Computed values

compound	space group	system	functional	remark	surface energy σ [J m-2]
orthorhombic TlO<sub>4</sub>Cl	Pnma	(010) surface plane, slab thickness = 8.6 Å	DFT-PBEsol	-	0.1
Cr1 K1 Li1 O4	I-4	(100) surface plane, slab thickness = 13.8 Å	PET-MAD-S 1.6 (machine-learned potential)	-	0.3
Co1 Pt5	P-62m	(10-10) surface plane, slab thickness = 8.2 Å	DFT-r2SCAN	-	2.0
Ca6 O1 Sn2	Fm-3m	(111) surface plane, slab thickness = 5.6 Å	DFT-r2SCAN	-	0.9
Na3Ba3As2Bi	P-62m	(10-10) surface, 14.2 Å film	DFT-r2SCAN	-	0.6
Cu1 Hf1 Pd1	P4/mmm	(110) surface plane, slab thickness = 4.7 Å	r2SCAN+SOC	doubtful: it includes the strain energy of another functional's geometry	1.7
Co1 Ni2 Pt3	C2/m	(010) surface plane, slab thickness = 8.0 Å	SevenNet-l3i5 (machine-learned potential)	-	2.3
Au3Cu	I4/mmm	(100) surface, 5.9 Å film	DFT-HSE06	doubtful: it includes the strain energy of another functional's geometry	1.1
Cu8 Ge1	I4/mmm	(100) surface plane, slab thickness = 3.8 Å	DFT-HSE06	doubtful: it includes the strain energy of another functional's geometry	1.4
AuCu	R-3m	(10-10) surface, 12.2 Å film	MACE-MPA-0 (machine-learned potential)	-	0.9
Hf1 Nb2 Sn1	P2<sub>1</sub>/m	(100) surface plane, slab thickness = 12.7 Å	MACE-MPA-0 (machine-learned potential)	-	1.8
Al1 Sb1	P4<sub>2</sub>/mnm	(101) surface plane, slab thickness = 11.3 Å	HISS+SOC	doubtful: it includes the strain energy of another functional's geometry	0.6